DFT-r2SCAN run on MgCdHg2Se4 (magnesium cadmium mercury selenide) (P3m1), P3m1-type order, 10% pairs of dissimilar atoms finished: volume = 29 A^3/atom